DFT results

compound & space group & functional & result \\
\hline
Rb$_2$Ag$_4$S$_3$ & No. 12 & r2SCAN & electron effective mass along the b axis 0.23 m_0; effective electron mass at 22° to the c direction 0.39 m_0; effective electron mass at 2° to the [101] direction 0.48 m_0 \\
As$_2$Se$_2$Cl & No. 2 & r2SCAN+rVV10 & effective mass of electrons at an angle of 19° to the crystallographic a axis 0.55 m_0; effective electron mass at 17° to the [1$\bar{1}$0] direction 0.82 m_0; effective electron mass at 4° to the ab-plane normal 1.6 m_0 \\
In$_3$CrO$_6$ & No. 14 & r2SCAN+U & electron effective mass along the b axis 0.26 m_0; effective electron mass at 16° to the c direction 0.27 m_0; effective mass of conduction electrons along a direction inclined 16° to the reciprocal lattice vector a* 0.29 m_0 \\
C$_{12}$H$_{20}$N$_2$OSi & No. 4 & r2SCAN+rVV10 & a-axis electron effective mass 13 m_0; electron effective mass along the b axis 14 m_0 \\
NaSrScCl$_6$ & No. 163 & r2SCAN+rVV10 & electron eff. mass (ab plane) 11 m_0 \\
CaTiSi2O7 & C2 & r2SCAN & effective electron mass at 23° to the c direction 12 m_0; electron effective mass along the b axis 26 m_0; effective electron mass at 4° to the [101] direction 27 m_0 \\
Li$_4$CrVTe$_2$O$_{12}$ & No. 1 & r2SCAN & effective electron mass at 20° to the [1$\bar{1}$0] direction 1.8 m_0; effective electron mass at 17° to the [110] direction 2.4 m_0; effective electron mass at 5° to the ab-plane normal 9.2 m_0 \\
SrLuCuS3 & Cmcm & r2SCAN & a-axis electron effective mass 0.35 m_0; electron effective mass along the b axis 0.82 m_0; m$_e$* along c 0.96 m_0 \\
CsKGa$_2$Br$_8$ & No. 148 & r2SCAN+rVV10 & electron eff. mass (ab plane) 0.50 m_0; m$_e$* along c 0.74 m_0 \\
C32H28N2O6S2 & P-1 & r2SCAN+rVV10 & effective electron mass at 2° to the [101] direction 2.3 m_0; effective electron mass at 7° to the [1$\bar{1}$$\bar{1}$] direction 17 m_0 \\
CaH2Br2 & P-1 & r2SCAN & effective electron mass at 2° to the c direction 1.7 m_0; effective mass of conduction electrons along a direction inclined 16° to the reciprocal lattice vector a* 2.3 m_0; electron effective mass m* along a direction tilted 3° from the reciprocal axis b* 3.8 m_0 \\
TlPbI$_2$Br & No. 63 & r2SCAN+rVV10 & a-axis electron effective mass 0.25 m_0; electron effective mass along the b axis 0.47 m_0; m$_e$* along c 0.79 m_0 \\
C$_7$H$_5$N$_4$Tl & No. 15 & r2SCAN+rVV10 & electron effective mass along the b axis 2.1 m_0; m$_e$* along c 5.7 m_0 \\
Ba$_2$PrRuO$_6$ & No. 12 & r2SCAN & electron effective mass along the b axis 0.59 m_0; m$_e$* along c 0.64 m_0 \\
C$_2$H$_6$N$_8$O$_3$Pb & No. 14 & r2SCAN+rVV10 & effective electron mass at 5° to the ab-plane normal 3.2 m_0; electron effective mass along the b axis 3.3 m_0; effective mass of electrons at an angle of 5° to the crystallographic a axis 12 m_0 \\
C$_{16}$H$_{14}$MnN$_8$ & No. 14 & r2SCAN+rVV10 & electron effective mass along the b axis 3.2 m_0; a-axis electron effective mass 6.8 m_0 \\
RbAgBiCl$_6$ & No. 5 & r2SCAN+rVV10 & effective electron mass at 9° to the [101] direction 15 m_0; electron effective mass along the b axis 17 m_0; effective electron mass at 11° to the [10$\bar{1}$] direction 39 m_0 \\
Cm(IO$_3$)$_3$ & No. 14 & r2SCAN & electron effective mass along the b axis 3.5 m_0; effective electron mass at 14° to the [101] direction 3.6 m_0; effective electron mass at 20° to the [10$\bar{1}$] direction 7.1 m_0 \\
GaNbO$_4$ & No. 30 & r2SCAN & a-axis electron effective mass 2.9 m_0; electron effective mass along the b axis 4.0 m_0; m$_e$* along c 4.3 m_0 \\
C$_7$H$_{12}$Cl$_3$NO$_4$ & No. 2 & r2SCAN+rVV10 & electron effective mass m* along a direction tilted 11° from the reciprocal axis b* 4.4 m_0; effective electron mass at 9° to the [10$\bar{1}$] direction 5.7 m_0; effective mass of conduction electrons along a direction inclined 24° to the reciprocal lattice vector a* 9.6 m_0 \\
LiYSe$_2$ & No. 166 & r2SCAN & electron eff. mass (ab plane) 0.43 m_0; m$_e$* along c 0.56 m_0 \\
KNaHg2Br6 & R-3 & r2SCAN+rVV10 & electron eff. mass (ab plane) 0.48 m_0; m$_e$* along c 0.80 m_0 \\
Rb$_3$Sc$_2$F$_9$ & No. 167 & r2SCAN & m$_e$* along c 1.8 m_0 \\
CsHgPd$_2$F$_8$ & No. 2 & r2SCAN & effective mass of electrons at an angle of 2° to the crystallographic a axis 22 m_0 \\